Task: estimate the r2SCAN result for YMg11In (space group C2/m).
Answer: average Y Bader charge 1.34 e, average Mg Bader charge 0.76 e and average In Bader charge -4.80 e

Task: estimate the r²SCAN+rVV10 result for Cs₂PbGeBr₆ (space group Fm3̄m).
Answer: average Cs Bader charge 0.88 e, average Pb Bader charge 1.16 e, average Ge Bader charge 1.02 e and average Br Bader charge -0.66 e

Q: What does r²SCAN+rVV10 give for In₇Sn₂Bi₃ (space group P2/m)?
A: The average In Bader charge is 0.09 e, the average Sn Bader charge is -0.08 e and the average Bi Bader charge is -0.16 e.

Q: What does r2SCAN give for Cs3Re2SF10 (space group I4/mmm)?
A: The average Cs Bader charge is 0.95 e, the average Re Bader charge is 2.41 e, the average S Bader charge is -0.62 e and the average F Bader charge is -0.70 e.

Task: estimate the r2SCAN result for CaMo₆Se₄S₄ (space group P1).
Answer: average Ca Bader charge 1.57 e, average Mo Bader charge 0.93 e, average Se Bader charge -0.83 e and average S Bader charge -0.96 e

Task: estimate the r2SCAN result for RhHg₂ (space group P4/mmm).
Answer: average Rh Bader charge -0.12 e and average Hg Bader charge 0.06 e

Task: estimate the r²SCAN+rVV10 result for SrLaPt (space group Pmmn).
Answer: average Sr Bader charge 0.97 e, average La Bader charge 1.21 e and average Pt Bader charge -2.18 e

Q: What does r2SCAN give for Ca₃Rh₂Zn₃ (space group Pnma)?
A: The average Ca Bader charge is 1.34 e, the average Rh Bader charge is -1.44 e and the average Zn Bader charge is -0.38 e.

Q: What does r²SCAN+rVV10 give for Sr₈Bi₅Cl (space group I4̄)?
A: The average Sr Bader charge is 1.37 e, the average Bi Bader charge is -2.00 e and the average Cl Bader charge is -0.96 e.

Task: estimate the r2SCAN result for LaMgN₃ (space group P1̄).
Answer: average La Bader charge 1.80 e, average Mg Bader charge 1.68 e and average N Bader charge -1.16 e

Task: estimate the r2SCAN result for RhGa₃ (space group Cmcm).
Answer: average Rh Bader charge -0.92 e and average Ga Bader charge 0.31 e

Q: What does r2SCAN give for Pd₃Ag₄ (space group C2/m)?
A: The average Pd Bader charge is -0.13 e and the average Ag Bader charge is 0.10 e.

Q: What does r²SCAN+rVV10 give for La₂SeCl₂ (space group R3̄m)?
A: The average La Bader charge is 1.62 e, the average Se Bader charge is -1.64 e and the average Cl Bader charge is -0.80 e.

Task: estimate the r2SCAN result for Ti₆NSe₂ (space group C2/m).
Answer: average Ti Bader charge 0.88 e, average N Bader charge -1.92 e and average Se Bader charge -1.69 e

Task: estimate the r²SCAN+rVV10 result for S (space group C2).
Answer: average S Bader charge 0.00 e

Task: estimate the r²SCAN+rVV10 result for Ba4AgI2Br (space group P2/m).
Answer: average Ag Bader charge -1.83 e, average Ba Bader charge 1.19 e, average I Bader charge -0.98 e and average Br Bader charge -0.99 e

Q: What does r²SCAN+U give for Ba2FeTiO6 (space group P3m1)?
A: The average Ba Bader charge is 1.60 e, the average Fe Bader charge is 1.92 e, the average Ti Bader charge is 2.34 e and the average O Bader charge is -1.24 e.

Task: estimate the r2SCAN result for ScRhAl (space group P6̄2m).
Answer: average Sc Bader charge 1.58 e, average Rh Bader charge -2.92 e and average Al Bader charge 1.34 e

Q: What does r²SCAN+U+rVV10 give for CuSO4 (space group P21/m)?
A: The average Cu Bader charge is 1.29 e, the average S Bader charge is 4.01 e and the average O Bader charge is -1.33 e.

Task: estimate the r2SCAN result for Na₂RuOsO₆ (space group P2₁/c).
Answer: average Na Bader charge 0.89 e, average Ru Bader charge 2.07 e, average Os Bader charge 2.48 e and average O Bader charge -1.05 e

Task: estimate the r²SCAN+rVV10 result for Cs₇Fe₄Te₈ (space group Cc).
Answer: average Cs Bader charge 0.76 e, average Fe Bader charge 0.60 e and average Te Bader charge -0.97 e

Q: What does r2SCAN give for Li₂CuHgF₈ (space group C2/m)?
A: The average Li Bader charge is 0.93 e, the average Cu Bader charge is 1.63 e, the average Hg Bader charge is 1.61 e and the average F Bader charge is -0.64 e.

Q: What does r²SCAN+rVV10 give for Y6IrBr10 (space group P-1)?
A: The average Y Bader charge is 1.82 e, the average Ir Bader charge is -3.24 e and the average Br Bader charge is -0.77 e.

Task: estimate the r2SCAN result for Ag₂Au₄In₃ (space group C2/m).
Answer: average Ag Bader charge 0.07 e, average Au Bader charge -0.60 e and average In Bader charge 0.75 e